Relaxed structures from a DFT study of W on Si's site at the C core of the basal 30° Shockley partial in SiC (P63mc)

They can include metastable forms and reference structures, such as a clean host or a free molecule. Learned potentials proposed many of the starting structures, and made any amorphous part.

The defect in the dipole's cell (C448Si447W, charge -1, net moment 1 μB), relaxed in r2SCAN:
896
Lattice="19.1785 -20.1684 -0.681 18.2296 20.1684 0.7312 0 0 12.3107" pbc="T T T"
Si 20.82 -2.201 0.131
C 15.396 -0.336 0.074
W 11.754 0.309 0.081
C 17.265 -17.958 0.194
Si 20.832 -17.334 0.198
C 20.9 -5.355 0.242
Si 19.107 -4.731 0.228
C 19.057 -2.837 0.156
C 24.434 -2.801 0.185
Si 15.485 -2.226 0.188
Si 26.21 -2.138 0.197
C 15.549 -15.437 0.287
C 20.882 -15.442 0.252
Si 19.11 -14.811 0.262
C 19.138 -12.915 0.292
C 24.494 -12.921 0.317
Si 15.583 -12.29 0.326
Si 20.923 -12.29 0.293
C 15.592 -10.407 0.325
C 20.931 -10.399 0.304
Si 17.368 -9.774 0.303
Si 22.713 -9.763 0.325
C 17.363 -7.883 0.285
C 22.707 -7.861 0.318
Si 15.582 -7.264 0.3
Si 20.919 -7.245 0.284
C 15.564 -5.381 0.271
Si 13.78 -4.76 0.312
Si 24.475 -4.697 0.278
C 13.737 -2.871 0.272
C 13.804 -12.907 0.366
C 10.257 -10.393 0.429
C 26.285 -10.399 0.386
Si 12.036 -9.775 0.377
C 12.034 -7.895 0.358
Si 10.255 -7.279 0.418
Si 26.285 -7.212 0.393
C 10.253 -5.408 0.428
C 26.282 -5.299 0.359
Si 28.069 -9.768 0.451
C 28.066 -7.854 0.478
Si 8.475 -4.789 0.512
Si 29.895 -4.7 0.544
Si 10.237 -2.352 0.451
C 31.673 -5.351 0.598
C 8.471 -2.922 0.572
C 29.939 -2.802 0.605
C 10.187 -0.539 0.582
C 3.222 -2.843 0.672
Si 5.007 -2.217 0.658
Si 31.753 -2.193 0.692
C 5.083 -0.323 0.752
C 31.878 -0.298 0.839
Si 3.331 0.312 0.778
Si 8.595 0.273 0.765
Si 35.418 0.32 0.841
Si 30.141 0.343 0.911
C 3.421 2.204 0.877
Si 7.027 2.805 0.948
C 8.812 2.15 1.003
C 30.2 2.241 1.027
Si 33.737 2.844 0.963
C 7.073 4.701 1
Si 5.293 5.344 0.969
Si 7.106 7.865 1.043
Si 28.479 2.97 1.143
Si 10.688 5.296 1.119
Si 32.015 5.373 1.071
C 10.687 7.215 1.123
C 28.489 4.826 1.164
Si 26.709 5.42 1.241
C 26.707 7.296 1.233
Si 12.47 7.852 1.204
Si 28.487 7.904 1.174
C 12.463 9.755 1.215
Si 24.927 10.401 1.23
C 24.93 12.281 1.227
Si 12.472 12.922 1.249
C 24.999 2.251 1.315
Si 12.512 2.769 1.335
C 12.494 4.685 1.254
C 23.182 4.752 1.321
Si 16.074 5.345 1.321
Si 21.404 5.372 1.341
C 16.051 7.244 1.28
C 21.384 7.264 1.309
Si 17.826 7.874 1.302
Si 23.153 7.897 1.285
C 17.818 9.764 1.292
C 23.149 9.776 1.268
Si 14.247 10.388 1.261
Si 19.596 10.399 1.294
C 14.253 12.29 1.283
C 19.603 12.292 1.303
Si 17.828 12.914 1.311
Si 23.161 12.912 1.274
C 17.852 14.804 1.343
C 23.177 14.794 1.306
Si 16.081 15.437 1.341
Si 21.414 15.434 1.342
Si 25.075 0.352 1.437
C 14.338 2.176 1.409
C 19.708 2.214 1.424
Si 17.917 2.833 1.421
Si 23.224 2.864 1.37
C 17.865 4.724 1.354
C 16.13 17.333 1.403
Si 17.921 17.963 1.421
C 23.346 -0.298 1.525
Si 19.81 0.318 1.53
C 17.997 19.858 1.5
C 18.065 -0.325 1.568
Si 14.477 0.275 1.609
C 19.926 -17.96 1.723
Si 18.163 -17.33 1.742
C 16.398 -2.853 1.728
C 21.734 -2.824 1.693
Si 18.152 -2.214 1.682
Si 23.503 -2.183 1.688
C 18.211 -15.441 1.796
Si 16.443 -14.807 1.826
Si 21.785 -14.813 1.801
C 21.814 -12.914 1.831
Si 18.25 -12.292 1.836
C 18.26 -10.405 1.84
Si 20.038 -9.769 1.839
C 14.701 -7.892 1.849
C 20.032 -7.874 1.825
Si 18.249 -7.256 1.817
C 18.229 -5.369 1.779
C 23.584 -5.335 1.819
Si 16.443 -4.745 1.792
Si 21.784 -4.719 1.775
C 27.208 -2.722 1.817
Si 12.852 -2.278 1.841
C 12.759 -0.417 1.79
C 16.469 -12.916 1.856
Si 12.922 -12.278 1.915
Si 23.602 -12.292 1.853
C 12.928 -10.402 1.908
C 23.608 -10.395 1.871
Si 14.704 -9.778 1.868
Si 25.392 -9.759 1.915
C 25.388 -7.847 1.921
Si 12.92 -7.279 1.887
Si 23.598 -7.231 1.862
C 12.91 -5.404 1.873
Si 27.192 -4.655 1.904
Si 9.364 -9.775 1.977
C 9.363 -7.901 1.964
Si 7.589 -7.278 2.029
Si 28.965 -7.224 2.034
Si 11.13 -4.792 1.967
C 11.103 -2.913 2
C 7.594 -5.408 2.058
C 28.976 -5.318 2.052
Si 5.837 -4.75 2.116
Si 7.644 -2.251 2.148
Si 29.052 -2.16 2.145
Si 32.581 -4.723 2.161
C 5.862 -2.86 2.181
C 32.631 -2.826 2.229
Si 2.349 -2.208 2.222
Si 34.43 -2.202 2.269
C 7.718 -0.355 2.287
C 2.418 -0.313 2.298
Si 0.665 0.318 2.319
Si 5.974 0.295 2.319
Si 27.635 0.549 2.348
C 34.516 -0.307 2.368
Si 32.76 0.328 2.404
Si 4.33 2.826 2.438
C 29.273 -0.294 2.456
C 6.101 2.187 2.456
C 32.842 2.218 2.497
C 4.383 4.719 2.492
Si 9.768 2.728 2.622
Si 31.09 2.86 2.568
C 9.786 4.649 2.628
C 31.123 4.748 2.616
Si 7.994 5.311 2.562
C 8.004 7.225 2.586
C 27.619 2.368 2.706
Si 29.368 5.417 2.695
C 29.375 7.293 2.705
Si 9.79 7.849 2.653
C 9.785 9.757 2.68
Si 11.568 10.392 2.745
Si 25.851 2.917 2.825
C 25.826 4.79 2.798
Si 13.391 5.326 2.792
Si 24.053 5.397 2.845
C 13.374 7.231 2.757
C 18.721 7.254 2.847
C 24.042 7.281 2.822
Si 15.153 7.864 2.807
Si 20.493 7.884 2.845
Si 25.817 7.904 2.779
C 15.143 9.758 2.805
C 20.486 9.77 2.831
C 25.814 9.776 2.762
Si 16.925 10.393 2.829
Si 22.262 10.403 2.812
C 11.569 12.301 2.772
C 16.931 12.29 2.844
C 22.268 12.291 2.815
Si 15.153 12.914 2.832
Si 20.496 12.916 2.843
C 11.597 2.118 2.877
C 22.359 2.229 2.928
Si 15.236 2.816 2.939
Si 20.578 2.846 2.949
C 15.19 4.71 2.86
C 20.528 4.735 2.891
Si 18.745 5.359 2.885
C 15.177 14.807 2.864
C 20.517 14.802 2.875
Si 18.75 15.436 2.892
C 18.794 17.33 2.95
C 26.056 -0.248 2.991
Si 22.45 0.334 3.044
C 17.041 2.202 2.969
C 15.437 -0.345 3.138
C 20.707 -0.313 3.088
Si 17.167 0.305 3.089
C 19.058 -2.838 3.235
Si 20.819 -2.201 3.21
C 17.264 -17.958 3.271
Si 20.828 -17.332 3.277
C 20.88 -15.441 3.33
Si 19.109 -14.81 3.34
C 15.575 -5.39 3.348
C 20.9 -5.356 3.321
Si 19.108 -4.732 3.307
C 24.451 -2.788 3.261
Si 15.506 -2.233 3.263
Si 26.237 -2.118 3.281
Si 11.801 0.219 3.297
C 15.549 -15.436 3.364
C 13.805 -12.907 3.443
C 19.137 -12.915 3.37
C 24.496 -12.922 3.394
Si 15.584 -12.292 3.403
Si 20.922 -12.29 3.371
C 15.593 -10.41 3.402
C 20.931 -10.399 3.381
Si 17.37 -9.777 3.38
Si 22.713 -9.764 3.403
C 12.034 -7.903 3.437
C 17.367 -7.886 3.362
C 22.706 -7.863 3.396
Si 15.588 -7.271 3.378
Si 20.919 -7.246 3.363
C 26.284 -5.299 3.435
Si 13.794 -4.78 3.394
Si 24.48 -4.69 3.355
C 13.77 -2.901 3.354
C 10.255 -10.394 3.508
C 26.286 -10.402 3.463
Si 12.036 -9.78 3.454
Si 28.07 -9.768 3.528
Si 10.251 -7.298 3.494
Si 26.285 -7.211 3.469
C 10.247 -5.437 3.506
C 28.067 -7.855 3.554
Si 8.478 -4.793 3.595
Si 29.894 -4.701 3.627
Si 10.238 -2.333 3.609
C 31.672 -5.351 3.676
C 8.474 -2.92 3.662
C 3.212 -2.845 3.748
C 29.935 -2.804 3.695
Si 4.991 -2.219 3.737
Si 31.748 -2.188 3.776
C 5.047 -0.325 3.825
C 31.858 -0.295 3.935
Si 3.309 0.313 3.852
Si 8.58 0.254 3.881
Si 35.419 0.32 3.917
Si 30.101 0.351 4.007
C 3.414 2.205 3.956
Si 7.027 2.8 4.031
Si 33.736 2.844 4.04
Si 5.295 5.343 4.046
C 8.805 2.136 4.093
C 30.203 2.239 4.111
C 7.076 4.696 4.079
Si 32.016 5.372 4.148
Si 7.109 7.86 4.12
C 10.217 -0.519 4.16
Si 28.473 2.927 4.23
C 28.484 4.801 4.246
Si 10.697 5.293 4.195
C 10.689 7.212 4.2
C 12.501 4.683 4.319
Si 26.711 5.414 4.32
C 26.708 7.292 4.311
Si 12.472 7.852 4.279
Si 28.485 7.904 4.252
C 12.464 9.754 4.292
C 23.149 9.775 4.345
Si 14.248 10.388 4.338
Si 24.926 10.399 4.309
C 24.928 12.278 4.307
Si 12.472 12.922 4.326
C 24.999 2.261 4.39
Si 12.534 2.783 4.408
Si 23.225 2.865 4.446
C 17.866 4.724 4.431
C 23.182 4.753 4.398
Si 16.075 5.345 4.398
Si 21.404 5.372 4.418
C 16.052 7.244 4.357
C 21.383 7.264 4.386
Si 17.827 7.874 4.38
Si 23.153 7.896 4.362
C 17.818 9.764 4.37
Si 19.596 10.398 4.371
C 14.253 12.29 4.36
C 19.603 12.291 4.381
Si 17.828 12.914 4.388
Si 23.159 12.909 4.351
C 17.852 14.804 4.42
C 23.172 14.791 4.383
Si 16.081 15.437 4.419
Si 21.409 15.432 4.42
Si 25.115 0.369 4.498
C 14.36 2.184 4.483
C 19.71 2.214 4.503
Si 17.919 2.833 4.498
C 16.13 17.332 4.48
Si 17.92 17.963 4.499
C 23.367 -0.29 4.586
Si 19.81 0.318 4.611
C 17.996 19.858 4.577
C 18.066 -0.324 4.651
Si 14.546 0.286 4.655
C 19.923 -17.959 4.802
Si 18.161 -17.33 4.82
C 16.404 -2.853 4.809
C 21.738 -2.822 4.768
Si 18.156 -2.213 4.762
Si 23.508 -2.175 4.761
C 12.859 -0.38 4.756
C 18.21 -15.441 4.874
Si 16.442 -14.807 4.904
Si 21.785 -14.812 4.879
C 16.468 -12.916 4.934
C 21.814 -12.914 4.909
Si 18.249 -12.292 4.914
Si 23.604 -12.295 4.931
C 18.259 -10.405 4.919
C 23.608 -10.396 4.948
Si 14.708 -9.783 4.946
Si 20.038 -9.77 4.918
C 14.709 -7.903 4.926
C 20.033 -7.875 4.903
Si 18.25 -7.257 4.895
Si 23.598 -7.231 4.938
C 12.932 -5.436 4.95
C 18.231 -5.37 4.858
C 23.585 -5.335 4.894
Si 16.446 -4.746 4.871
Si 21.786 -4.718 4.851
C 27.199 -2.732 4.898
Si 12.883 -2.275 4.887
Si 12.923 -12.278 4.993
C 12.929 -10.404 4.986
Si 25.393 -9.76 4.992
C 9.362 -7.903 5.046
C 25.389 -7.847 4.998
Si 12.931 -7.297 4.965
Si 11.157 -4.847 5.026
Si 27.189 -4.658 4.982
C 11.174 -3.02 5.031
Si 9.364 -9.777 5.057
Si 7.589 -7.278 5.108
Si 28.965 -7.226 5.112
C 7.591 -5.407 5.136
C 28.974 -5.322 5.13
Si 5.83 -4.754 5.193
Si 32.583 -4.724 5.238
Si 7.608 -2.248 5.221
Si 29.022 -2.149 5.224
C 5.842 -2.868 5.256
C 32.636 -2.829 5.305
Si 2.346 -2.208 5.302
Si 34.433 -2.202 5.346
C 7.614 -0.358 5.338
C 2.411 -0.313 5.379
C 34.525 -0.307 5.444
Si 0.66 0.318 5.399
Si 5.923 0.299 5.391
C 29.161 -0.264 5.517
Si 32.772 0.329 5.473
C 6.092 2.188 5.533
Si 4.327 2.83 5.516
C 32.846 2.219 5.575
Si 31.094 2.862 5.642
C 4.382 4.721 5.569
Si 8.001 5.306 5.639
Si 9.796 2.727 5.69
C 9.795 4.649 5.702
C 31.124 4.749 5.693
C 8.006 7.222 5.664
Si 9.792 7.848 5.73
C 27.591 2.371 5.779
Si 29.37 5.419 5.765
C 13.374 7.231 5.832
C 29.376 7.294 5.78
C 9.786 9.756 5.756
C 25.814 9.775 5.84
Si 11.568 10.392 5.822
C 11.569 12.301 5.85
C 10.251 -0.525 5.919
C 11.642 2.148 5.94
Si 25.837 2.928 5.9
C 15.192 4.712 5.938
C 25.821 4.796 5.878
Si 13.393 5.326 5.867
Si 24.05 5.4 5.922
C 18.721 7.254 5.925
C 24.04 7.282 5.899
Si 15.153 7.864 5.884
Si 20.493 7.884 5.923
Si 25.816 7.902 5.856
C 15.143 9.758 5.883
C 20.486 9.769 5.909
Si 16.925 10.393 5.907
Si 22.262 10.403 5.89
C 16.932 12.29 5.922
C 22.268 12.29 5.894
Si 15.153 12.914 5.909
Si 20.496 12.915 5.921
C 15.179 14.806 5.942
C 25.949 -0.286 6.047
C 17.045 2.204 6.048
C 22.363 2.229 6.006
Si 15.242 2.82 6.017
Si 20.58 2.846 6.027
C 20.529 4.735 5.969
Si 18.745 5.359 5.963
C 20.516 14.801 5.953
Si 18.749 15.436 5.97
C 18.791 17.329 6.028
Si 22.462 0.335 6.114
Si 27.59 0.553 6.143
C 15.431 -0.337 6.222
C 20.716 -0.313 6.165
Si 11.884 0.252 6.194
Si 17.165 0.307 6.174
C 19.061 -2.837 6.314
C 24.434 -2.801 6.34
Si 15.507 -2.226 6.341
Si 20.823 -2.201 6.288
C 17.264 -17.958 6.351
Si 20.827 -17.332 6.354
C 15.549 -15.437 6.443
C 20.88 -15.441 6.407
Si 19.109 -14.81 6.418
C 19.137 -12.915 6.448
Si 20.923 -12.29 6.449
C 17.366 -7.885 6.441
Si 20.92 -7.246 6.44
C 15.573 -5.386 6.426
C 20.901 -5.355 6.398
Si 19.11 -4.732 6.385
Si 24.474 -4.697 6.434
C 13.767 -2.881 6.425
Si 26.209 -2.138 6.352
C 13.804 -12.907 6.522
C 24.499 -12.926 6.471
Si 15.583 -12.292 6.482
C 15.593 -10.41 6.482
C 20.931 -10.399 6.459
C 26.286 -10.402 6.54
Si 12.036 -9.781 6.534
Si 17.37 -9.776 6.459
Si 22.713 -9.763 6.48
C 12.034 -7.904 6.515
C 22.707 -7.862 6.474
Si 15.586 -7.268 6.455
Si 26.285 -7.211 6.548
C 26.282 -5.299 6.514
Si 13.792 -4.768 6.467
Si 10.266 -2.327 6.512
C 10.256 -10.396 6.587
Si 28.07 -9.768 6.606
C 28.066 -7.855 6.632
Si 10.252 -7.293 6.575
C 10.25 -5.431 6.579
Si 8.484 -4.781 6.663
Si 29.895 -4.7 6.7
C 8.491 -2.905 6.711
C 31.673 -5.351 6.753
C 3.211 -2.846 6.827
C 29.94 -2.802 6.76
Si 4.99 -2.219 6.816
Si 31.753 -2.193 6.847
Si 8.676 0.224 6.812
C 5.036 -0.325 6.908
Si 3.305 0.314 6.936
C 31.878 -0.298 6.994
Si 35.417 0.32 6.998
C 3.412 2.205 7.033
Si 30.141 0.343 7.067
Si 7.048 2.78 7.1
Si 33.736 2.844 7.119
Si 5.301 5.336 7.123
C 8.845 2.11 7.152
C 30.2 2.241 7.182
C 7.086 4.684 7.154
Si 32.015 5.372 7.227
Si 7.11 7.859 7.197
Si 28.479 2.97 7.299
C 28.489 4.825 7.32
Si 10.697 5.297 7.274
C 10.689 7.215 7.277
Si 28.486 7.902 7.331
C 12.503 4.694 7.397
Si 26.708 5.419 7.397
C 16.052 7.245 7.435
C 26.707 7.295 7.389
Si 12.471 7.854 7.355
Si 23.153 7.897 7.441
C 12.464 9.756 7.369
C 17.818 9.764 7.448
C 23.149 9.775 7.424
Si 14.248 10.389 7.416
Si 19.596 10.398 7.449
Si 24.926 10.4 7.387
C 14.253 12.291 7.438
C 24.928 12.279 7.385
Si 12.472 12.922 7.404
Si 23.159 12.91 7.43
C 24.999 2.252 7.471
Si 12.536 2.795 7.482
Si 23.224 2.864 7.527
C 17.866 4.725 7.51
C 23.182 4.752 7.477
Si 16.076 5.347 7.476
Si 21.403 5.372 7.497
C 21.383 7.264 7.465
Si 17.827 7.874 7.458
C 19.603 12.292 7.459
Si 17.828 12.914 7.466
C 17.852 14.804 7.499
C 23.172 14.79 7.463
Si 16.081 15.437 7.497
Si 21.409 15.431 7.498
Si 25.075 0.352 7.593
C 14.356 2.19 7.559
C 19.71 2.214 7.581
Si 17.919 2.834 7.577
C 16.129 17.333 7.559
Si 17.92 17.963 7.579
C 18.069 -0.323 7.727
C 23.347 -0.298 7.682
Si 14.491 0.292 7.722
Si 19.813 0.319 7.689
C 17.995 19.858 7.659
Si 18.155 -2.212 7.84
Si 23.503 -2.182 7.845
C 12.752 -0.356 7.782
C 19.925 -17.96 7.88
Si 18.163 -17.33 7.898
C 18.23 -5.369 7.936
Si 16.444 -4.743 7.948
Si 21.784 -4.719 7.931
C 16.402 -2.851 7.887
C 21.735 -2.824 7.85
Si 12.848 -2.244 7.945
C 18.211 -15.441 7.951
Si 16.443 -14.807 7.982
Si 21.787 -14.814 7.955
C 16.469 -12.916 8.013
C 21.814 -12.915 7.985
Si 18.25 -12.292 7.992
Si 23.604 -12.294 8.007
C 18.26 -10.405 7.997
C 23.608 -10.396 8.025
Si 14.704 -9.777 8.024
Si 20.038 -9.769 7.995
C 14.701 -7.892 8.003
C 20.032 -7.874 7.981
Si 12.92 -7.277 8.04
Si 18.249 -7.256 7.973
Si 23.598 -7.231 8.017
C 12.911 -5.405 8.021
C 23.584 -5.335 7.975
C 27.208 -2.722 7.972
Si 12.922 -12.277 8.072
C 12.928 -10.402 8.065
Si 9.364 -9.773 8.135
Si 25.392 -9.759 8.069
C 9.363 -7.899 8.124
C 25.388 -7.847 8.075
Si 11.135 -4.779 8.089
Si 27.192 -4.655 8.06
C 11.116 -2.902 8.075
Si 7.591 -7.271 8.184
Si 28.965 -7.224 8.189
C 7.598 -5.399 8.21
C 28.976 -5.318 8.207
Si 5.839 -4.747 8.267
Si 32.581 -4.723 8.317
C 5.864 -2.86 8.326
Si 7.648 -2.238 8.286
Si 29.052 -2.16 8.3
C 32.631 -2.826 8.385
Si 2.349 -2.208 8.38
Si 34.43 -2.202 8.425
C 7.714 -0.354 8.361
Si 5.981 0.291 8.436
C 2.416 -0.313 8.463
C 34.516 -0.307 8.525
Si 0.664 0.318 8.48
Si 27.636 0.549 8.504
C 29.273 -0.294 8.611
Si 32.76 0.328 8.56
C 6.104 2.183 8.602
Si 4.335 2.824 8.588
C 4.385 4.718 8.645
C 32.842 2.218 8.653
Si 31.09 2.86 8.723
Si 8 5.308 8.715
C 8.005 7.225 8.741
Si 9.792 2.72 8.763
C 9.791 4.651 8.777
C 31.123 4.748 8.772
Si 9.79 7.851 8.806
C 9.785 9.758 8.834
C 27.619 2.368 8.862
Si 13.394 5.339 8.941
Si 29.368 5.417 8.851
C 13.375 7.24 8.909
C 29.375 7.293 8.861
Si 25.817 7.904 8.934
C 25.815 9.776 8.918
Si 11.568 10.392 8.9
C 11.569 12.301 8.928
C 11.635 2.166 9.008
Si 25.851 2.917 8.981
C 15.189 4.714 9.016
C 20.527 4.735 9.047
C 25.826 4.79 8.954
Si 18.744 5.359 9.042
Si 24.053 5.397 9
C 18.72 7.254 9.004
C 24.042 7.281 8.977
Si 15.154 7.867 8.962
Si 20.492 7.884 9.001
C 15.144 9.76 8.961
C 20.486 9.77 8.987
Si 16.925 10.394 8.985
Si 22.262 10.403 8.968
C 16.932 12.291 9
C 22.268 12.291 8.972
Si 15.153 12.914 8.987
Si 20.496 12.915 8.999
C 15.177 14.807 9.02
C 20.516 14.801 9.032
Si 18.75 15.436 9.048
C 26.056 -0.248 9.146
C 17.04 2.204 9.126
C 22.358 2.229 9.085
Si 15.237 2.82 9.094
Si 20.577 2.846 9.106
C 18.793 17.329 9.107
C 20.705 -0.313 9.247
Si 17.155 0.308 9.241
Si 22.449 0.334 9.201
C 15.415 -0.336 9.278
Si 11.799 0.266 9.276
C 17.265 -17.958 9.427
Si 20.833 -17.334 9.431
C 19.056 -2.837 9.394
C 24.451 -2.788 9.417
Si 15.491 -2.226 9.412
Si 20.817 -2.2 9.368
Si 26.237 -2.118 9.436
C 15.549 -15.437 9.52
C 20.883 -15.443 9.484
Si 19.11 -14.811 9.495
C 19.138 -12.915 9.526
C 24.495 -12.921 9.548
Si 20.923 -12.291 9.526
C 20.931 -10.399 9.537
Si 17.369 -9.774 9.536
C 17.364 -7.883 9.517
Si 15.583 -7.264 9.532
Si 20.919 -7.246 9.518
C 15.567 -5.382 9.502
C 20.899 -5.355 9.477
Si 13.784 -4.763 9.537
Si 19.107 -4.731 9.464
Si 24.481 -4.69 9.511
C 13.747 -2.878 9.485
C 10.231 -0.466 9.549
C 13.805 -12.907 9.599
Si 15.583 -12.29 9.559
C 15.592 -10.407 9.559
C 26.285 -10.399 9.616
Si 12.036 -9.774 9.61
Si 22.713 -9.764 9.557
C 12.033 -7.895 9.591
C 22.706 -7.863 9.551
Si 10.255 -7.277 9.647
Si 26.285 -7.211 9.624
C 10.254 -5.407 9.649
C 26.284 -5.299 9.59
Si 10.243 -2.252 9.643
C 10.256 -10.392 9.664
Si 28.069 -9.767 9.683
C 28.067 -7.854 9.71
Si 8.485 -4.769 9.742
C 31.672 -5.351 9.832
Si 29.894 -4.701 9.782
C 8.486 -2.9 9.798
C 3.222 -2.843 9.903
C 29.935 -2.804 9.85
Si 5.008 -2.218 9.888
Si 31.747 -2.189 9.932
Si 8.665 0.254 9.937
C 5.084 -0.324 9.975
Si 3.332 0.311 10.008
C 31.858 -0.295 10.091
Si 35.42 0.32 10.075
C 3.422 2.203 10.109
Si 30.101 0.351 10.162
C 8.81 2.147 10.226
Si 7.035 2.797 10.172
Si 33.737 2.844 10.196
C 7.075 4.699 10.23
Si 5.295 5.342 10.199
C 30.203 2.239 10.266
Si 10.688 5.306 10.348
Si 32.016 5.373 10.304
Si 7.106 7.864 10.273
Si 28.473 2.927 10.385
C 28.484 4.801 10.402
C 10.686 7.221 10.354
Si 12.471 7.853 10.435
Si 28.486 7.906 10.408
C 12.464 9.755 10.448
C 24.999 2.261 10.545
Si 12.527 2.83 10.53
C 12.5 4.715 10.469
Si 26.711 5.415 10.475
C 16.05 7.244 10.514
C 21.383 7.264 10.542
C 26.708 7.293 10.467
Si 17.826 7.874 10.536
Si 23.153 7.897 10.518
C 17.817 9.764 10.526
C 23.149 9.776 10.501
Si 14.248 10.389 10.494
Si 19.596 10.398 10.527
Si 24.927 10.402 10.463
C 14.253 12.291 10.516
C 19.603 12.292 10.537
C 24.929 12.282 10.46
Si 12.472 12.922 10.482
Si 17.828 12.915 10.544
Si 23.161 12.913 10.507
C 23.176 14.794 10.538
C 14.345 2.191 10.639
Si 23.224 2.865 10.601
C 17.863 4.724 10.588
C 23.182 4.753 10.554
Si 16.072 5.345 10.556
Si 21.404 5.373 10.574
C 17.852 14.804 10.577
Si 16.082 15.437 10.575
Si 21.414 15.434 10.575
C 16.131 17.332 10.636
C 23.366 -0.29 10.742
Si 25.114 0.369 10.653
C 19.706 2.214 10.659
Si 17.914 2.833 10.656
Si 17.922 17.963 10.656
C 17.998 19.858 10.736
C 12.821 -0.396 10.817
C 18.049 -0.323 10.807
Si 14.52 0.288 10.803
Si 19.8 0.318 10.767
C 21.738 -2.821 10.924
Si 18.145 -2.212 10.918
Si 23.508 -2.175 10.916
C 19.928 -17.961 10.957
Si 18.164 -17.331 10.975
C 18.212 -15.442 11.029
Si 21.787 -14.814 11.033
C 18.225 -5.367 11.014
C 23.585 -5.335 11.049
Si 16.437 -4.741 11.026
Si 21.786 -4.718 11.007
C 16.387 -2.847 10.964
Si 12.85 -2.266 11.027
Si 16.444 -14.808 11.059
C 16.469 -12.915 11.09
C 21.814 -12.914 11.064
Si 12.923 -12.276 11.148
Si 18.25 -12.292 11.069
Si 23.602 -12.293 11.085
C 12.928 -10.4 11.141
C 18.259 -10.404 11.074
C 23.608 -10.395 11.103
Si 14.704 -9.776 11.101
Si 20.038 -9.769 11.073
Si 25.392 -9.758 11.147
C 14.701 -7.891 11.081
C 20.031 -7.873 11.058
Si 12.921 -7.275 11.118
Si 18.247 -7.254 11.05
Si 23.598 -7.231 11.093
C 12.913 -5.402 11.1
Si 27.189 -4.659 11.138
C 27.199 -2.732 11.053
Si 9.366 -9.768 11.211
C 9.366 -7.891 11.199
C 25.388 -7.846 11.153
Si 11.135 -4.785 11.174
C 11.114 -2.923 11.18
Si 7.591 -7.272 11.26
Si 28.965 -7.226 11.268
C 7.597 -5.402 11.285
C 28.974 -5.322 11.286
Si 5.839 -4.746 11.346
Si 32.583 -4.725 11.393
C 5.865 -2.858 11.409
Si 7.646 -2.238 11.368
Si 29.022 -2.149 11.379
C 32.636 -2.829 11.461
Si 2.355 -2.208 11.456
Si 34.433 -2.202 11.501
C 2.43 -0.313 11.535
C 7.722 -0.346 11.481
Si 5.988 0.296 11.532
C 34.524 -0.308 11.599
Si 0.672 0.317 11.555
Si 32.772 0.329 11.629
C 29.161 -0.264 11.672
C 6.105 2.189 11.683
C 32.845 2.219 11.73
Si 4.335 2.826 11.668
C 4.384 4.72 11.723
Si 9.733 2.775 11.818
Si 31.094 2.862 11.797
C 31.124 4.749 11.848
Si 7.984 5.327 11.792
C 7.997 7.236 11.819
C 27.59 2.371 11.934
C 9.766 4.684 11.855
Si 29.37 5.42 11.92
C 29.376 7.295 11.935
Si 9.788 7.851 11.886
C 9.785 9.758 11.912
C 11.566 2.3 12.049
C 25.821 4.797 12.033
Si 13.387 5.326 12.03
C 13.372 7.231 11.992
Si 15.151 7.864 12.041
Si 25.817 7.905 12.011
C 15.143 9.758 12.039
C 25.816 9.779 11.994
Si 11.568 10.392 11.978
Si 22.263 10.404 12.045
C 11.569 12.301 12.006
C 22.269 12.292 12.049
Si 25.837 2.928 12.055
C 15.186 4.71 12.097
C 20.528 4.735 12.124
Si 18.744 5.359 12.119
Si 24.05 5.401 12.078
C 18.721 7.254 12.081
C 24.041 7.284 12.055
Si 20.493 7.884 12.079
C 20.486 9.77 12.064
Si 16.925 10.393 12.062
C 16.931 12.29 12.077
Si 15.153 12.914 12.065
Si 20.497 12.916 12.076
C 15.178 14.806 12.097
C 20.518 14.803 12.109
Si 18.751 15.436 12.125
C 25.949 -0.286 12.202
C 17.034 2.203 12.206
C 22.362 2.229 12.161
Si 15.229 2.816 12.175
Si 20.579 2.846 12.182
C 18.797 17.331 12.184
C 20.713 -0.313 12.318
Si 17.144 0.306 12.333
Si 22.46 0.334 12.268
Si 27.59 0.553 12.298
